Computed values

| formula | symmetry | system | method | remark | bond distance r_Ru–Si (bond with the largest elongation, ε_tensile = 10%) [Å] | bond distance r_Ru–Si (bond with the largest elongation, ε_tensile = 12.5%) [Å] | bond distance r_Ru–Si (bond with the largest elongation, ε_tensile = 15%) [Å] | bond distance r_Ru–Si (bond with the largest elongation, ε_tensile = 17.5%) [Å] | bond distance r_Ru–Si (bond with the largest elongation, ε_tensile = 20%) [Å] | bond distance r_Ru–Si (bond with the largest elongation, ε_tensile = 22.5%) [Å] |
|---|---|---|---|---|---|---|---|---|---|---|
| cubic RuSi | Pm-3m, cubic | constant hydrostatic P = 8 GPa, tension ∥ [111], other σ_ij relaxed, σ and ε referenced to the state under P alone | r2SCAN meta-GGA | past the first instability in r2SCAN | 2.750 | 2.813 | 2.875 | 2.938 | 3.000 | 3.063 |